First-principles data

At the DFT-r2SCAN level, the (10-11) surface of Ti2AuO (P63/mmc) shows a surface energy of 1.25 J/m^2.

At the DFT-r2SCAN level, Ba4 Ir2 K1 Na1 O12 (#2) shows a mean atomic volume of 15.2 Å^3/atom.

According to DFT-PBEsol, La2 N6 Th1 V2 (#139) has a net spin moment of 0.00 Bohr magnetons per atom.

At the DFT-r2SCAN level, Mo1 Na1 S1 Se1 (#2) shows a formation enthalpy of -0.98 eV per atom.

According to RPBE, Ca1 Tb1 Tl2 (1 0 0) (#123) has a nitrogen adsorption energy calculated with the RPBE functional of -1.10 eV.

According to DFT-r2SCAN, MgBe2(PO4)2 (C2/c) has an incompressibility of 82 GPa.

According to DFT-r2SCAN, La1 N8 Y7 (#225) has a mean atomic volume of 15.2 Å^3/atom.

At the DFT-HSE06 level, Ge4 Lu7 O20 Tl1 (#1) shows a computed direct gap Eg^dir of 3.96 eV and a computed band gap in the presence of spin-orbit coupling of 3.94 eV.

According to DFT-r2SCAN, C14 ZrAl2 (11-20) has a vacuum work function of 4.28 eV.

According to DFT-r2SCAN, Mn3 Pb1 Pd6 (#123) has a formation enthalpy of -0.45 eV per atom.

At the r2SCAN+rVV10 level, Ge24 Mo1 Sn7 Te32 (#160) shows a formation enthalpy of -0.06 eV per atom.

At the r2SCAN+rVV10 level, Pb1 Se4 Sr3 (1 0 0) (#139) shows a valence band maximum below the vacuum level of 4.33 eV.